Simulation summary

Task: estimate the rev-vdW-DF2 result for HfSe2 [Pa-3].
Answer: Debye temperature from elastic wave velocities 243.9 K

Q: What does PET-OMAD-S+D3(BJ) (machine-learned potential) give for Ti2Sn3S5Se5 [P3m1] (+3% biaxial strain in the (0001) plane, other dimensions held)?
A: The strain-induced change in total energy is 17.39 meV/atom and the mean in-plane stress (negative in compression) is 4.214 GPa.

Task: estimate the mBJ result for Ga2YN3 [Immm].
Answer: electron effective mass m* 0.18 m₀

Task: estimate the PET-OMat-S (machine-learned potential) result for VZrN2 [Imm2].
Answer: frequency of the lowest Γ-point optical mode (negative values denote imaginary frequencies) 243.3 cm⁻¹

Q: What does DFT (PBE) give for GaIn2ScO6 [P-6m2] (remark: without LO-TO splitting)?
A: The ω_max(Γ) is 622 cm⁻¹.

Experimentally, MgS (NaCl, Fm-3m) at ambient pressure has a = 5.19 Å (298 K). Experimentally, MgS (cubic, Fm-3m) at ambient pressure has a density of 2.68 g/cm³ (298 K).
Q: What does DFT (PBE) give for rock salt MgS (under an applied pressure of 5 GPa)?
A: The length of lattice vector a is 5.121 angstrom, the crystallographic density D_x is 2.787 g/cm3, the average nearest-neighbour interatomic distance is 2.561 angstrom, the shortest Mg nearest-neighbour distance is 2.561 angstrom, the maximum distance from Mg to its first-shell neighbors is 2.561 angstrom and the relative volume change is -5.755 %.

Task: estimate the DFT (PBEsol) result for GaInAl2O6 [R3] (+1.6% uniaxial strain parallel to [11-20]).
Answer: length of lattice vector a 5.021 angstrom, lattice parameter c 13.30 angstrom, crystallographic density D_x 5.681 g/cm3, average nearest-neighbour interatomic distance 1.913 angstrom, shortest In nearest-neighbour distance 2.074 angstrom and maximum distance from In to its first-shell neighbors 2.308 angstrom

Task: estimate the PET-OMat-S (machine-learned potential) result for ZrHfO4 [P-4m2] (+1.5% biaxial strain parallel to (001)).
Answer: frequency of the lowest Γ-point optical mode (negative values denote imaginary frequencies) 27.12 cm⁻¹